{"formula": "Co2PtNiSi4", "sg": "Pm", "case": "Al_Si (site 1 of 4), 25% Al", "xc": "DFT (PBEsol)", "DOS near EF (about ±0.4 eV) [states/eV per atom]": 0.428}
{"formula": "Ru11Rh", "sg": "Amm2", "case": "neutral H interstitial, 36-atom cell", "xc": "AM05", "DOS near EF (about ±0.4 eV) [states/eV per atom]": 0.797}
{"formula": "TaW2N3", "sg": "R32", "xc": "r2SCAN meta-GGA", "DOS near EF (about ±0.4 eV) [states/eV per atom]": 0.434}
{"formula": "CoCuAl2", "sg": "P4/mmm", "case": "Cu_Co (q = 0), 32-atom cell", "xc": "r2SCAN meta-GGA", "DOS near EF (about ±0.4 eV) [states/eV per atom]": 0.375}